Calculated properties

LDA gives the V$_\text{Zn}^{0}$ defect in rhombohedral SrAg$_2$Zn (R3m) (32 atoms per supercell, pure elements as reference) (remark: doubtful: it includes the strain energy of another functional's geometry) an E$_{form}$ of 1.2 eV.
r²SCAN gives a neutral O vacancy (next to 2 Ga and 2 V) in VGa2O4 (Imma) (28-atom cell) an electronic density of states near the Fermi level (within about 0.4 eV) of 0.174 states/eV per atom, a M$_{tot}$ per cell of 0.000 μ_B and a maximum local spin moment of 2.216 μ_B.
DD-RSH-CAM predicts that Li2SnGeS4 (Cm) has a calculated largest gap near E$_F$ of 2.979 eV and a calculated HOMO-LUMO gap of 2.979 eV.
Experimentally, GaTe (C2/m) has a band gap of 1.8 eV (layered, 0 K). HSE06+D3(BJ) predicts that monoclinic GaTe has a calculated largest gap near E$_F$ of 1.748 eV and a calculated HOMO-LUMO gap of 1.748 eV.
r2SCAN+SOC predicts that the (100) facet of orthorhombic Ti$_2$MoAl$_3$ (Cmmm) (8.1 Å thick) has a work function Φ of 4.2 eV.
mBEEF gives the Tl$_\text{Cd}$ defect in α-UCdO$_4$ (1 out of 4) (remark: doubtful: it includes the strain energy of another functional's geometry) a substitutional energy of 1.9 eV.
HSE06 gives the (010) facet of monoclinic Sc$_3$PTe (P2$_1$/m) (5.8 Å thick) (remark: doubtful: it includes the strain energy of another functional's geometry) a surface energy γ of 1.3 J/m2.
HSE06 predicts that the (100) surface of In4GaP5 (I-4) (18.3 Å film) has an average nearest-neighbour interatomic distance of 2.465 Å, a distance between the top and bottom atomic planes of the slab of 17.81 Å and a minimum interatomic distance of 2.284 Å.
PBEsol predicts that the (001) facet of orthorhombic NbRuP (Pnma) (3.6 Å thick) has a surface energy γ of 2.7 J/m2.
r2SCAN+rVV10 gives the V$_\text{Cr}^{0}$ defect in tetragonal Ba$_3$CrO$_5$ (I4/mcm) (cell size N$_{atoms}$ = 36) a M$_{tot}$ per cell of 2 μ_B and a maximum local spin moment of 0.828 μ_B.
HISS predicts that the N$_\text{i}^{0}$ defect in orthorhombic CaW$_2$B$_6$ (Immm) (cell size N$_{atoms}$ = 27) has an electronic density of states near the Fermi level (within about 0.4 eV) of 0.209 states/eV per atom.
EAM (force field) predicts that Ta5Mo (P-3m1) has a Voigt–Reuss–Hill shear modulus of 75.12 GPa, a VRH Young's modulus of 200.6 GPa, a c$_{11}$ of 312.4 GPa, a c$_{12}$ of 154.6 GPa, a c$_{13}$ of 142.2 GPa and a c$_{33}$ of 321.6 GPa.
As measured, undoped ZrO2 (monoclinic, P21/c) has a band gap of 5.83 eV (direct). DD-RSH-CAM predicts that the Ag$_\text{Zr}$ defect in monoclinic ZrO$_2$ (1 out of 8) has a calculated largest gap near E$_F$ of 3.137 eV, a calculated HOMO-LUMO gap of 2.767 eV, a M$_{tot}$ per cell of 1 μ_B and a maximum local spin moment of 0.415 μ_B.
HSE06 predicts that Ba substituting for Ca in CaTaAs2 (R-3m) (1 in 7) has an electronic density of states near the Fermi level (within about 0.4 eV) of 0.330 states/eV per atom.
HSE06+D3(BJ) predicts that the P$_\text{S}$ defect (site 3 of 4) in trigonal WSnS$_4$ (P$\bar{3}$m1) (1 out of 24) (remark: doubtful: it includes the strain energy of another functional's geometry) has a substitutional energy of 1.8 eV.
r²SCAN gives the (311) surface of purple plague (AuAl2) (Fm-3m) (12.7 Å film) an average nearest-neighbour interatomic distance of 2.570 Å, a distance between the top and bottom atomic planes of the slab of 11.52 Å and a minimum interatomic distance of 2.538 Å.